Simulation summary

| Crystal | System | Method | Remark | Result |
|---|---|---|---|---|
| pristine (111) facet of Pt | ordered monolayer of the phosphonic acid C6H6F9O3P (R-PO(OH)2 → RPO3H* + ½ H2, R = 1H,1H,2H,2H-perfluorohexyl) | rev-vdW-DF2 | not checked against measurements; a small difference, which magnifies errors | differential reaction energy per molecule from 2.50 to 3.00 molecules/nm² (negative = favorable) -1.2 eV; differential reaction energy per molecule from 3.00 to 3.75 molecules/nm² (negative = favorable) -1.2 eV |
| Si(111), with one OH on each top Si atom | ordered monolayer of the silanetriol C4H12O3Si (O-H* + R-Si(OH)3 → O-Si(OH)2R* + H2O, R = butyl) | optB88-vdW on rev-vdW-DF2 geometries | not checked against measurements; the silanes aren't cross-linked; a small difference, which magnifies errors | differential reaction energy per molecule from 3.13 to 3.91 molecules/nm² (negative = favorable) -1.2 eV |